First-principles data

r2SCAN on HSE06 geometries gives an iron dopant on a gallium site adjacent to a calcium dopant on a gallium site in hexagonal gallium nitride (charge -1, spin 5/2, about Cs symmetry) a summed spin population Σρ(Ca) of 0.01 electrons, a summed spin population Σρ(Fe) of 3.95 electrons, a summed spin population Σρ(Ga) of 0.13 electrons and a summed spin population Σρ(N) of 0.91 electrons.
DD-PBE0 on HSE06 geometries predicts that Ca on Ga's site next to a vacancy of O in beta-Ga2O3 [C2/m] (charge +3, spin 1, on the Ga site with 4 O at a mean 1.84 Å and the O site with 3 Ga at a mean 1.91 Å, about C1 symmetry) has a summed spin population Σρ(Ca) of -0.01 electrons, a summed spin population Σρ(Ga) of -0.04 electrons and a summed spin population Σρ(O) of 2.05 electrons.